Computed values

DD-PBE0 on HSE06 geometries run on tetragonal GeO2, Co incorporated on the Ge sublattice (Co_Ge), charge -2, spin 3/2, about D2h symmetry, nucleus: Ge with 6 O at 1.81 to 1.96 Å, 3.4 Å from the atom with the most spin, mean of 4 alike finished: ⁷³Ge NQCC (eQV_zz/h) = -13.0 MHz, local spin population from Voronoi analysis = 0.002 electrons